First-principles data

Task: estimate the DFT-r2SCAN result for BeZn3S3Se (R3m).
Answer: conduction-band effective mass 0.21 m0